We ran LAK on r2SCAN geometries on a Ga atom (bonded to 4 O; 3.77 Å from the defect) at an O vacancy holding two H (charge 0; as two H on metals; the missing O was bonded to 2 Ga and 1 Zn; nearest metals Ga at 1.7 Å, Ga at 1.9 Å, Zn at 3.4 Å, In at 3.9 Å and Ga at 4.1 Å) in a-InGaZnO4 at a low density of 5.24 g/cm³ (remark: such values missed their lab check; a learned potential made the glass) and found that its C_Q(⁷¹Ga) is 15.0 MHz. We ran r2SCAN with semicore states on a Ga atom (bonded to 5 O at 1.85 to 2.28 Å) in amorphous 2:1:1 indium-gallium-zinc oxide (defect-free quenched configuration #4) (remark: such values missed their lab check; a learned potential made the glass) and found that its C_Q(⁷¹Ga) is 25.7 MHz. We ran HSE06 on r2SCAN geometries on a Ga atom (bonded to 4 O at 1.80 to 1.89 Å) (the 3rd highest in coupling of 4 such) in amorphous In-Ga-Zn oxide (In:Ga:Zn = 1:3:2) (defect-free, quenched sample 4) (remark: such values missed their lab check; a learned potential made the glass) and found that its C_Q(⁷¹Ga) is -19.2 MHz. When a Ga atom (bonded to 4 O; to 5 O without the defect; 3.85 Å from the defect) at interstitial H (charge -1; as H on metal; nearest metals Ga at 1.6 Å, Ga at 1.7 Å, Ga at 2.5 Å, Ga at 2.6 Å and Ga at 3.2 Å) in a-Ga2O3 is calculated with LAK on r2SCAN geometries (remark: such values missed their lab check; a learned potential made the glass; usually not the lowest form at this charge), the C_Q(⁷¹Ga) is 15.5 MHz. We ran DFT-r2SCAN on a Ga atom (bonded to 5 O at 1.88 to 2.04 Å) (the lower in coupling of 2 such) in In-Ga-O in the amorphous phase (In:Ga at. ratio 1:1) (defect-free quenched configuration #3) (remark: such values missed their lab check; a learned potential made the glass) and found that its C_Q(⁷¹Ga) is 13.4 MHz and its quadrupolar asymmetry parameter ηQ is 0.87. When a Ga atom (bonded to 4 O; 2.66 Å from the defect) at an O vacancy holding one H (charge -1; as H on metal; the missing O was bonded to 1 In and 2 Ga; nearest metals Ga at 1.9 Å, In at 2.5 Å, Ga at 2.7 Å, In at 3.0 Å and In at 3.6 Å) in amorphous In-Ga-Zn oxide (In:Ga:Zn = 1:2:1) is calculated with LAK on r2SCAN geometries (remark: such values missed their lab check; a learned potential made the glass; metals trap two of the electrons, and in HSE06 such forms are almost never as stable as charge +1; includes a lasting rearrangement of the glass), the C_Q(⁷¹Ga) is -30.1 MHz.